Simulation summary

| Formula | Symmetry | Method | Result |
|---|---|---|---|
| LaScS2 (lanthanum scandium sulfide) | #123 | r²SCAN | density of states within about 0.4 eV of the Fermi level 0.645 states/eV per atom; highest zone-centre vibration of the computed cell 324.0 cm⁻¹; energy of mixing from ScS and LaS in the Fm-3m structure 183.2 meV/atom |
| A15 Ta3Si | #223 | TM | density of states within about 0.4 eV of the Fermi level 0.909 states/eV per atom |
| intermetallic CrNi5 | #123 | r2SCAN+rVV10 | density of states within about 0.4 eV of the Fermi level 1.149 states/eV per atom; spin polarisation near the Fermi level -40.69 %; largest spin moment on one atom 0.833 μB |
| intermetallic Nb3ZnPt4 | #139 | GGA-PBEsol | density of states within about 0.4 eV of the Fermi level 0.666 states/eV per atom; shear modulus (Hill average) 106.1 GPa; Young's modulus (Hill average) 277.5 GPa; highest zone-centre vibration of the computed cell 243.4 cm⁻¹; energy of mixing from NbPt and ZnPt in the P4/mmm structure 126.0 meV/atom; Poisson's ratio (Hill average) 0.308 |
| intermetallic Hf2NbAu | #123 | GGA-PBEsol | density of states within about 0.4 eV of the Fermi level 0.975 states/eV per atom; highest zone-centre vibration of the computed cell 188.4 cm⁻¹ |
| CaMg2Pt2 | I4/mmm | N12 | density of states within about 0.4 eV of the Fermi level 0.340 states/eV per atom |
| Hf2SnNbO8 | Cmm2 | r²SCAN | density of states within about 0.4 eV of the Fermi level 0.246 states/eV per atom |
| NbRhSb (niobium rhodium antimonide) | #216 | r2SCAN-L | density of states within about 0.4 eV of the Fermi level 0.906 states/eV per atom; spin polarisation near the Fermi level 54.34 %; largest spin moment on one atom 0.743 μB |
| intermetallic LiPd2Ni9 | #164 | r2SCAN+SOC | density of states within about 0.4 eV of the Fermi level 0.900 states/eV per atom; largest spin moment on one atom 0.751 μB; largest orbital moment on one atom, in size 0.050 μB |
| TiNbSi4C6 | #25 | r2SCAN-L | density of states within about 0.4 eV of the Fermi level 0.212 states/eV per atom |
| Cu4In | I4/m | SG4 | density of states within about 0.4 eV of the Fermi level 0.298 states/eV per atom |
| Cd3HgO4 (cadmium mercury oxide) | #221 | r2SCAN+SOC | density of states within about 0.4 eV of the Fermi level 0.099 states/eV per atom |